GFN1-xTB (tight binding) run on orthorhombic SiGe (Pmma), -3% (100) biaxial strain finished: lowest optical-branch frequency at the BZ center (negative for an imaginary mode) = 75.79 cm⁻¹
MACE-MPA-0 (machine-learned potential) run on cubic YGa3 (Pm-3m) finished: enthalpy of formation = -0.5 eV/atom